DFT results

Compound & Symmetry & System & Theory & Remark & Result \\
\hline
YCuAu2 & I4/mmm & with the lattice vectors of YPtAu2 & HSE06 hybrid DFT & - & density of electronic states g(E) within roughly 0.2 eV on either side of the Fermi level 0.378 states/eV per atom; average band velocity magnitude at E_F 6.087 10⁵ m/s \\
AlB2P2As & Imm2 & - & HSE06 hybrid DFT & - & theoretical min. direct gap 1.040 eV \\
GaAlNP & P2221 & - & HSE06 hybrid DFT & doubtful & theoretical energy band gap 0.3 eV \\
Ga2Ge2O7 & Fd-3m & - & r2SCAN+D3(BJ) & - & highest phonon frequency at q = 0 for the cell used in the calculation 909.5 1/cm \\
GdNi4In & F-43m & - & SevenNet-0 (machine-learned potential) & without LO-TO splitting & maximum zone-center phonon frequency (no LO-TO splitting) 267 1/cm \\
Mg2ZnO3 & Immm & - & DFT (PBEsol) & - & theoretical min. direct gap 3.535 eV \\
Sc2AsSe & P4/mmm & - & DFT-LDA & - & wavenumber of the lowest-lying optical phonon at the Brillouin zone centre (negative if imaginary) 99.32 1/cm \\
ScAuSe2 & R-3m & - & HSE06 hybrid DFT & - & mass density 6.282 g cm⁻³; ⟨d_NN⟩ 2.484 angstrom; a-axis lattice constant 3.989 angstrom; lattice parameter c 23.01 angstrom; mean distance between the selenium site and the 4 closest atoms 2.634 angstrom \\
H2BiSbS4 & Cm & - & AFQMC & - & cohesive energy (E_coh) 2.994 eV per atom \\
MnCu4In & F-43m & - & r2SCAN meta-GGA & - & a-axis lattice constant 6.913 angstrom; mass density 8.522 g cm⁻³; ⟨d_NN⟩ 2.580 angstrom; d_min(In–first shell) 2.867 angstrom; longest center-to-vertex distance in the In coordination polyhedron 2.994 angstrom \\
1T-PdSe2 & P-3m1 & under an applied pressure of 15 GPa & DFT (PBEsol) & - & volume change -12.34 % \\
YAuAgAl & F-43m & - & HSE06 hybrid DFT & without LO-TO splitting & maximum zone-center phonon frequency (no LO-TO splitting) 198 1/cm \\
TiNbMoP3 & R3 & - & r2SCAN+SOC & - & density of electronic states g(E) within roughly 0.2 eV on either side of the Fermi level 0.174 states/eV per atom \\
K2PbSnBi2 & P3m1 & - & DFT (PBEsol) & - & average volume per atom 38 A^3/atom \\
Rb2Na2MgZn3As4 & Fmm2 & - & rev-vdW-DF2 & doubtful: it includes the strain energy of another functional's geometry & E_mix (ref. RbNaMg2As2 and RbNaZn2As2, both P4mm) -0.519 meV atom⁻¹ \\
In4AlN2Sb3 & R3m & - & r2SCAN meta-GGA & - & density of electronic states g(E) within roughly 0.2 eV on either side of the Fermi level 0.205 states/eV per atom \\